Calculated properties

2nd TS of Y-O scission in Y$_{2}$O$_{3}$ wet etching (etchant HCl, water solvent, cluster model Y(OH)F(H$_{2}$O)-OY(OH)$_{2}$(H$_{2}$O)), 3 further explicit waters, etchant at 1 mol/L, its parts already together, a path on which the metal first binds the new group; at this point: Y-O breaks by ωB97M-V/SMD//B3LYP-D4 => Y-O Wiberg bond order (bond to the leaving group) 0.10